When the rearranged defect that began as H on Al's site in CuAl in C2/m (begun on the 4i Al site whose nearest neighbor is Cu at 2.50 Å, cell with β = 125°) is calculated with RPBE (remark: not checked against measurements; a host atom left its site as it relaxed), the formation energy above that of the most favorable H site, at the Cu-rich extreme where the formation energy of a native defect falls to zero is 0.65 eV, the formation energy above that of the most favorable H site, at the Al-rich extreme where the formation energy of a native defect falls to zero is 1.25 eV and the ΔE_f relative to the most stable H site (midpoint chemical potentials) is 0.86 eV.